the fcc Cu(111) / fcc Rh(111) junction (listed from the bottom up, matched at 13:12 surface cells, strained by up to 1.1%, each crystal's close-packed rows turned from the last one's by 16°) was studied in r2SCAN meta-GGA (remark: this method missed its lab check; an idealized interface; it has moments that may be an artifact), where its Wad of the Cu/Rh interface with Cu below equals 3.27 J/m².

Within r2SCAN meta-GGA, a Ga-for-P substitution (Ga_P) in InP (net spin 1 μB at charge -1 and 0 μB at charge -2) (remark: such values missed their lab check) is found to have a PL band width W(0 K) for hole capture by the -2 state of 0.13 eV.